Computed values

rev-vdW-DF2 gives SiH<sub>2</sub>CH<sub>3</sub> on Mo(110) a closest Si(ads)–Mo(surf) contact of 2.54 Å, a closest H(ads)–Mo(surf) contact of 1.86 Å, a C–H bond length in the adsorbate of 1.10 Å, a C–Si bond length in the adsorbate of 1.88 Å and a Si–H bond length in the adsorbate of 1.72 Å.